First-principles data

r²SCAN run on CoNi4Pt (space group Cmmm) finished: magnetic moment = 0.92 μB per atom
r2SCAN+rVV10 run on BaInN5Nb2 (space group Pna2_1) finished: magnetic moment = 0.00 μB per atom
r²SCAN run on Mg2Mn2SnSb (space group P4mm) finished: magnetic moment = 0.00 μB per atom
r²SCAN run on FNb (space group Pmmn) (remark: the magnetic order is undecided) finished: magnetic moment = 0.07 μB per atom
r²SCAN run on CuFe2Ge3Mg3 (space group P4/nmm) (remark: the magnetic order is undecided) finished: magnetic moment = 0.56 μB per atom
r²SCAN run on Ti4CoC2 (space group Cmcm) finished: magnetic moment = 0.00 μB per atom
r²SCAN run on Ba3O4 (space group P6_3/mmc) finished: magnetic moment = 0.00 μB per atom
r²SCAN run on CaAlSn5 (space group C2/m) finished: magnetic moment = 0.00 μB per atom
r2SCAN+U run on F6NiZr (space group R-3) finished: magnetic moment = 0.00 μB per atom
r²SCAN run on Lu2Co15Ru2 (space group Cm) finished: magnetic moment = 1.48 μB per atom
r²SCAN run on BaB4O7 (space group Pmn21) finished: magnetic moment = 0.00 μB per atom
r²SCAN run on As3Ca3Zr4 (space group Cmmm) finished: magnetic moment = 0.00 μB per atom
r²SCAN run on Fe5SSi2 (space group P4/mmm) finished: magnetic moment = 0.00 μB per atom
r²SCAN run on O4TiZr (space group C2/c) finished: magnetic moment = 0.00 μB per atom
r2SCAN+rVV10 run on MgTiCl4 (space group P2/c) finished: magnetic moment = 0.00 μB per atom
r2SCAN+U+rVV10 run on MnO5RhSe (space group P-1) finished: magnetic moment = 0.00 μB per atom